Calculated properties

When stannite Zn2CuGaS4 is calculated with GGA-PBEsol, the bulk elastic modulus is 83 GPa. We ran PET-MAD-S 1.6+D3(BJ) (machine-learned potential) on KNa3Cu4S4 (space group C2/m) and found that its bulk elastic modulus is 51 GPa. When Ta2W3 (space group P4/mmm, tetragonal) is calculated with PET-OMAD-S (machine-learned potential), the bulk elastic modulus is 244 GPa. We ran EAM (force field) on FeNi2 (space group I4/mmm) and found that its bulk elastic modulus is 278 GPa. When BaSrUNiO6 (space group F-43m, cubic) is calculated with r2SCAN meta-GGA, the bulk elastic modulus is 130 GPa. We ran GGA-PBEsol on InNiO3 (space group R3c) and found that its bulk elastic modulus is 176 GPa. We ran r2SCAN meta-GGA on EuHBr (space group P4/nmm, tetragonal) and found that its bulk elastic modulus is 38 GPa. We ran SevenNet-l3i5 (machine-learned potential) on Cs2SeO3 (space group P-3m1, trigonal) and found that its bulk elastic modulus is 21 GPa. When TaW2Mo (space group Fm-3m, cubic) is calculated with EAM (force field), the bulk elastic modulus is 265 GPa. We ran SevenNet-0 (machine-learned potential) on Ag2GaAl4 (space group R-3m, rhombohedral) and found that its bulk elastic modulus is 77 GPa. When PtCu4Ag (space group C2/m) is calculated with PET-OMAD-S (machine-learned potential), the bulk elastic modulus is 159 GPa. We ran HSE06 hybrid DFT on NbVInC (space group P-3m1) and found that its bulk elastic modulus is 164 GPa. We ran Stillinger-Weber (force field) on Zn4Cd6SeSTe8 (space group P1) and found that its bulk elastic modulus is 51 GPa. We ran r2SCAN+rVV10 on ordered Sn1.25Ge0.75Te (space group Cm, monoclinic) and found that its bulk elastic modulus is 33 GPa. We ran GGA-PBEsol on Ca2Zn3Al (space group Cm, monoclinic) and found that its bulk elastic modulus is 52 GPa. We ran EAM (force field) on Co2Ni7 (space group P-31m, trigonal) and found that its bulk elastic modulus is 179 GPa.